Simulation summary

Calculations on an O atom (bonded to 2 In, 1 Ga and 1 Zn; 3.76 Å from the defect) at interstitial H (charge +1; as a hydroxyl; nearest metals Zn at 2.3 Å, Zn at 2.3 Å, Zn at 2.6 Å, Zn at 2.6 Å and In at 2.8 Å) in InGaZnO4 in the amorphous state with HSE06 on r2SCAN geometries (remark: such values missed their lab check; a learned potential made the glass) yield a C_Q(¹⁷O) of 2.39 MHz.